Sr₇NbSi₂N₉ in P2₁/m was studied in r²SCAN, where its bulk/shear modulus ratio equals 1.82, its speed of longitudinal sound waves equals 5.81 km/s, its shear sound velocity equals 3.27 km/s, its average acoustic velocity equals 3.64 km/s, its TD equals 427 K and its minimum phonon thermal conductivity equals 1.1 W/(m K).

Within r2SCAN+rVV10, NaTl₃Ce₂S₆ in C2/m is found to have a Vzz at the Na nucleus of 0.36 ×10²¹ V/m², an EFG asymmetry parameter η at the Na site of 0.93, an absolute value of eQV_zz/h at the sodium nucleus of 0.894 MHz, a highest pure quadrupole resonance frequency of sodium of 0.507 MHz, a Vzz at the Ce nucleus of 3.68 ×10²¹ V/m² and an EFG asymmetry parameter η at the Ce site of 0.03.